First-principles data

Within PBEsol, tetragonal CoCuCsS₂ in I4̄m2 (+3% uniaxial deformation along [001]) is found to have a near-Fermi-level density of states (DOS, window half-width ≈ 0.2 eV) of 0.832 states/eV per atom, a spin polarisation in the vicinity of the Fermi level of -53.88 %, a highest spin moment of any atom of 1.853 μ_B, an energy relative to the unstrained structure of 2.676 meV per atom and a uniaxial stress (tension positive) of 1.564 GPa.
Within PBEsol, PdPt4Ni3 in I4/mmm is found to have a formation energy per atom of -0.1 eV atom⁻¹.
Within PBEsol, tetragonal RuPrBa₂O₆ in P4/mmm is found to have a net magnetization of 0.3 Bohr magnetons per atom.
SrPd2Pb2 in P4/nmm (on the lattice of SrPd2Sn2) was studied in HSE06, where its calculated band gap equals 0.0 eV.
Within SevenNet-l3i5+D3(BJ) (machine-learned potential), triclinic Si₂₀H₄₆N₂O₂Zn₂ in P1̄ (remark: doubtful: it relaxed to a cell whose proportions differ from the given one's by over 8%) is found to have a formation energy per atom of -0.1 eV atom⁻¹.
Within PBEsol, B19 RhMo (+1.2% uniaxial deformation along [100]) is found to have a near-Fermi-level density of states (DOS, window half-width ≈ 0.2 eV) of 0.774 states/eV per atom, a mean Fermi velocity ⟨v_F⟩ of 5.188 10⁵ m/s, an energy relative to the unstrained structure of 3.038 meV per atom and a uniaxial stress (tension positive) of 5.514 GPa.
Within PET-MAD-S 1.6 (machine-learned potential), Sc6Sb4SeS in C2 is found to have a formation energy per atom of -1.4 eV atom⁻¹.
normal spinel Mg2SnO4 in Fd-3m was studied in LAK, where its hole effective mass (harmonic mean over directions) equals 0.874 m₀.
Within HSE06, cubic ZnPtVLi in F4̄3m (in the unit cell of LiNbPtZn) (remark: doubtful: a missing or small moment may come from starting with too little spin, or none) is found to have an incompressibility of 100 GPa.
Within CHGNet 0.3.0 (machine-learned potential), Ruddlesden–Popper Cr₃Sr₄O₁₀ ((001) biaxial strain, ε = +1.6%) (remark: not the ground state) is found to have an energy relative to the unstrained structure of 1.997 meV per atom and an average in-plane stress (σ_xx + σ_yy)/2 (tensile > 0) of 1.969 GPa.
Co4Ni4N in I4/mmm (+3.6% uniaxial strain along [001]) was studied in HSE06, where its near-Fermi-level density of states (DOS, window half-width ≈ 0.2 eV) equals 0.334 states/eV per atom, its spin polarisation in the vicinity of the Fermi level equals -46.78 % and its highest spin moment of any atom equals 2.142 μ_B.
Within WC, zinc-blende magnesium telluride (P = 4.5 GPa) is found to have an electron effective mass m* of 0.36 m₀.
pyrochlore indium disilicate (biaxially strained by +2% in the (001) plane, cell otherwise fixed) was studied in r²SCAN, where its electron effective mass m* equals 0.28 m₀.
Within PBEsol, tetragonal GaPb₂NaO₄ in I4̄2m is found to have a theoretical density of 6.866 g/cc, an average nearest-neighbor distance of 2.075 Å, a lattice parameter a of 5.489 Å, a unit cell dimension c of 9.169 Å and a mean bond length between the Pb site and its 4 nearest neighbours of 2.388 Å.
Within PET-OMat-S (machine-learned potential), Sr2Mn4SnSi3 in Amm2 is found to have an incompressibility of 50 GPa.
Within rVV10, triclinic C₂H₇N₃Se₂ in P1̄ is found to have an incompressibility of 22 GPa.